With rev-vdW-DF2, we obtain for rhombohedral Ca$_4$O$_3$ (R$\bar{3}$m) a ΔH$_f$ of -2.65 eV per atom.
Calculations on monoclinic LiAl$_2$VN$_4$ (P2/m) with r2SCAN meta-GGA yield a mass per unit volume of 4.19 g/cm^3, an atomization energy per atom of 5.14 eV per atom and a D(E$_F$) of 0.111 per eV per atom.
Calculations on monoclinic Na$_2$GaAlSn$_4$ (P2$_1$) (temperature: 900, bands: hse06, carriers: electrons, doping: 19) with strained cells' stresses (r2SCAN) yield a longitudinal (P-wave) modulus fed into AMSET of 76 GPa.
With r2SCAN meta-GGA, we obtain for monoclinic Ag$_2$CdSnSe$_4$ (Pc) an a-axis lattice thermal conductivity at 300 K (r2SCAN, phonon BTE) of 0.54 W m⁻¹ K⁻¹, a BTE-calculated b-direction phonon thermal conductivity κ$_{ph}$ at 300 K in r2SCAN of 0.52 W m⁻¹ K⁻¹, a phonon thermal conductivity along the c axis at 300 K from r2SCAN Boltzmann transport calculations of 0.60 W m⁻¹ K⁻¹, a r2SCAN BTE mean free path Λ$_{50}$ at 50% thermal conductivity accumulation at 300 K of 24.6 nm, a κ$_L$ (avg., isotopically pure, 300 K, r2SCAN-BTE) of 0.55 W m⁻¹ K⁻¹ and a τ$_{4ph}$⁻¹/τ$_{tot}$⁻¹ for heat-carrying modes (r2SCAN-BTE, T = 300 K) of 32.7 %.